Calculated properties

1. interstitial H in amorphous InGaZnO4 (cooled at 3 K/ps), charge +1, as a hydroxyl whose O is bonded to Ga at 1.88 Å, Zn at 2.05 Å, Zn at 2.21 Å, with the next O 1.58 Å from H: r2SCAN (remark: a learned potential made the glass; this method's wavenumbers just missed their lab check) O-H stretching vibration wavenumber without anharmonic correction 2802 cm-1, oxygen–hydrogen bond length 1.014 Å, Bader net charge on hydrogen 0.62 e